Calculations on the third transition state (TS3) in the mechanism by which H<sub>3</sub>PO<sub>4</sub> breaks the Y–O bond of YCl<sub>2</sub>(H<sub>2</sub>O)-OY(OH)<sub>2</sub>(H<sub>2</sub>O) (a cluster representing Y<sub>2</sub>O<sub>3</sub>) in water (3 further explicit waters, etchant at 1 mol/L, a path on which the metal first binds the new group; at this point: Y-O breaks) with ωB97M-V/SMD//B3LYP-D4 yield a Y-O Wiberg bond order (bond to the leaving group) of 0.08, an intrinsic atomic orbital charge on the central Y of 1.26 e and an intrinsic atomic orbital charge on the leaving O of -0.69 e. With ωB97M-V/SMD//B3LYP-D4, we obtain for the first transition state in the aqueous cleavage of the Y-O bond of Y(OH)2(H2O)-OY(OH)2(H2O) (a cluster model of Y2O3) by H2O2 (keeping its O-O bond) (3 further explicit waters, etchant at 1 mol/L, a path on which the metal first binds the new group; at this point: Y-O forms) a Y-O Wiberg bond order (bond to the leaving group) of 0.42, an intrinsic atomic orbital charge on the central Y of 1.43 e, an intrinsic atomic orbital charge on the leaving O of -0.83 e and a Y-O Wiberg bond order (forming bond) of 0.11. With ωB97M-V/SMD//B3LYP-D4, we obtain for the second transition state in the aqueous cleavage of the Y-O bond of Y(OH)2(H2O)-OSi(OH)3 (a cluster model of a silicate of Y) by HF (3 further explicit waters, etchant at 1 mol/L, a path on which the metal first binds the new group; at this point: 2 H transfers) a Y-O Wiberg bond order (bond to the leaving group) of 0.26, an intrinsic atomic orbital charge on the central Y of 1.50 e and an intrinsic atomic orbital charge on the leaving O of -0.89 e. With ωB97M-V/SMD//B3LYP-D4, we obtain for the first transition state in the aqueous cleavage of the Y-O bond of Y(OH)2(H2O)-OSi(OH)3 (a cluster model of a silicate of Y) by HCl (3 further explicit waters, etchant at 1 mol/L, its parts already together, a path on which the metal first binds the new group; at this point: Y-Cl forms) a Y-O Wiberg bond order (bond to the leaving group) of 0.60, an intrinsic atomic orbital charge on the central Y of 1.37 e, an intrinsic atomic orbital charge on the leaving O of -1.01 e and a Y-Cl Wiberg bond order (forming bond) of 0.22. With ωB97M-V/SMD//B3LYP-D4, we obtain for the TS1 structure on the aqueous-phase pathway for Y–O scission of Y(OH)<sub>2</sub>(H<sub>2</sub>O)-OY(OH)<sub>2</sub>(H<sub>2</sub>O) (a molecular model of Y<sub>2</sub>O<sub>3</sub>) by the HF<sub>2</sub>⁻ anion (3 further explicit waters, etchant at 1 mol/L, a path on which the metal first binds the new group; at this point: Y-F forms) a Y-O Wiberg bond order (bond to the leaving group) of 0.52, an intrinsic atomic orbital charge on the central Y of 1.54 e, an intrinsic atomic orbital charge on the leaving O of -0.85 e and a Y-F Wiberg bond order (forming bond) of 0.09. With ωB97M-V/SMD//B3LYP-D4, we obtain for TS1 for Y–O cleavage by HF in the Y<sub>2</sub>O<sub>3</sub> cluster model Y(OH)<sub>2</sub>(H<sub>2</sub>O)-OY(OH)<sub>2</sub>(H<sub>2</sub>O) in aqueous solution (3 further explicit waters, etchant at 1 mol/L, a path on which the metal first binds the new group; at this point: Y-F forms) a Y-O Wiberg bond order (bond to the leaving group) of 0.47, an intrinsic atomic orbital charge on the central Y of 1.50 e, an intrinsic atomic orbital charge on the leaving O of -0.84 e and a Y-F Wiberg bond order (forming bond) of 0.10. Calculations on the first intermediate in the aqueous cleavage of the Y-O bond of Y(OH)2(H2O)-OSi(OH)3 (a cluster model of a silicate of Y) by HF (3 further explicit waters, etchant at 1 mol/L, a path on which the metal first binds the new group; at this point: with the bond whole and a new group other than water on the metal) with ωB97M-V/SMD//B3LYP-D4 yield a Y-O Wiberg bond order (bond to the leaving group) of 0.52, an intrinsic atomic orbital charge on the central Y of 1.48 e, an intrinsic atomic orbital charge on the leaving O of -1.00 e and a Y-F Wiberg bond order (new bond) of 0.62. Calculations on the second transition state in the aqueous cleavage of the Y-O bond of Y(OH)2(H2O)-OSi(OH)3 (a cluster model of a silicate of Y) by H2O2 (keeping its O-O bond) (3 further explicit waters, etchant at 1 mol/L, a path on which the metal first binds the new group; at this point: 2 H transfers) with ωB97M-V/SMD//B3LYP-D4 yield a Y-O Wiberg bond order (bond to the leaving group) of 0.53, an intrinsic atomic orbital charge on the central Y of 1.51 e and an intrinsic atomic orbital charge on the leaving O of -1.00 e. With ωB97M-V/SMD//B3LYP-D4, we obtain for the second transition state in the aqueous cleavage of the Y-O bond of YCl2(H2O)-OY(OH)2(H2O) (a cluster model of Y2O3) by H2O2 (keeping its O-O bond) (3 further explicit waters, etchant at 1 mol/L, a path on which the metal first binds the new group; at this point: H transfer) a Y-O Wiberg bond order (bond to the leaving group) of 0.43, an intrinsic atomic orbital charge on the central Y of 1.20 e and an intrinsic atomic orbital charge on the leaving O of -0.83 e. Calculations on the intermediate in the aqueous cleavage of the Y-O bond of Y(OH)F(H2O)-OY(OH)2(H2O) (a cluster model of Y2O3) by H2O2 (keeping its O-O bond) (3 further explicit waters, etchant at 1 mol/L, a path on which the metal first binds the new group; at this point: with the bond whole and a new group other than water on the metal) with ωB97M-V/SMD//B3LYP-D4 yield a Y-O Wiberg bond order (bond to the leaving group) of 0.41, an intrinsic atomic orbital charge on the central Y of 1.43 e and an intrinsic atomic orbital charge on the leaving O of -0.87 e. Calculations on the first transition state (TS1) for aqueous Y-O scission in the Y<sub>2</sub>O<sub>3</sub> model cluster Y(OH)F(H<sub>2</sub>O)-OY(OH)<sub>2</sub>(H<sub>2</sub>O) by HF in the presence of H<sub>3</sub>O⁺ (3 further explicit waters, etchant at 1 mol/L, its parts already together, a path on which the metal first binds the new group; at this point: Y-F forms) with ωB97M-V/SMD//B3LYP-D4 yield a Y-O Wiberg bond order (bond to the leaving group) of 0.50, an intrinsic atomic orbital charge on the central Y of 1.56 e, an intrinsic atomic orbital charge on the leaving O of -0.82 e and a Y-F Wiberg bond order (forming bond) of 0.08. With ωB97M-V/SMD//B3LYP-D4, we obtain for the third transition state in the aqueous cleavage of the Y-O bond of YCl2(H2O)-OY(OH)2(H2O) (a cluster model of Y2O3) by H2O2 (keeping its O-O bond) (3 further explicit waters, etchant at 1 mol/L, a path on which the metal first binds the new group; at this point: 2 H transfers) a Y-O Wiberg bond order (bond to the leaving group) of 0.23, an intrinsic atomic orbital charge on the central Y of 1.19 e and an intrinsic atomic orbital charge on the leaving O of -0.68 e. With ωB97M-V/SMD//B3LYP-D4, we obtain for the TS2 structure on the Y–O cleavage pathway of Y(OH)F(H<sub>2</sub>O)-OY(OH)<sub>2</sub>(H<sub>2</sub>O) (a molecular model of Y<sub>2</sub>O<sub>3</sub>) reacting with HF in water (3 further explicit waters, etchant at 1 mol/L, a path on which the metal first binds the new group; at this point: 2 H transfers) a Y-O Wiberg bond order (bond to the leaving group) of 0.21, an intrinsic atomic orbital charge on the central Y of 1.51 e and an intrinsic atomic orbital charge on the leaving O of -0.69 e. With ωB97M-V/SMD//B3LYP-D4, we obtain for the third transition state in the aqueous cleavage of the Y-O bond of Y(OH)2(H2O)-OSi(OH)3 (a cluster model of a silicate of Y) by HF2⁻ (3 further explicit waters, etchant at 1 mol/L, a path on which the metal first binds the new group; at this point: 2 H transfers) a Y-O Wiberg bond order (bond to the leaving group) of 0.28, an intrinsic atomic orbital charge on the central Y of 1.47 e and an intrinsic atomic orbital charge on the leaving O of -0.91 e.